Computed values

| crystal | symmetry | system | expt. | functional | remark | theoretical bandgap energy [eV] |
|---|---|---|---|---|---|---|
| magnesium vanadium sulfide MgV₂S₄ | Fd-3m | - | - | PBEsol+DMFT | - | 0.00 |
| Cu-Al compound CuAl | Pm-3m | on the lattice of NiAl | unstrained CuAl (body-centered orthorhombic): band gap = 0 eV (metallic, no gap) | DFT (r2SCAN) | - | 0.00 |
| ordered WSSe₀.₅Te₀.₅ | P3m1 | -3% biaxial strain in the (0001) plane | - | r²SCAN+D3(BJ) | - | 0.96 |
| NaTe | Pbam | - | - | DFT (PBEsol) | doubtful: the gap is so narrow that the bands may be crossed or inverted | 0.08 |
| Hf-Pd-Ni-Al compound HfPdNiAl | F-43m | - | - | HISS | - | 0.00 |
| LaCmBr₃Cl₃ | P-6 | -3% uniaxial strain along [11-20] | - | hybrid DFT (HSE06) | - | 5.03 |
| Lu-Ag compound LuAg₂ | P6/mmm | on the lattice of LuIn2 | - | mBEEF | - | 0.00 |
| Hf2TiSe3Te3 | Cm | - | - | vdW-DF3-opt2 | - | 0.00 |
| CuLi₂SbS₄ | Pc | -2% biaxial strain in the (001) plane | - | LAK | - | 1.41 |
| PtSSe | P3m1 | - | - | r²SCAN+rVV10 | - | 0.29 |
| copper niobium vanadium oxide Cu₂NbVO₆ | R3 | -4.5% uniaxial strain along [0001] | - | r²SCAN0 | - | 2.33 |
| MoV₂S₄Se₂ | P3m1 | - | - | PBEsol+DMFT | - | 0.00 |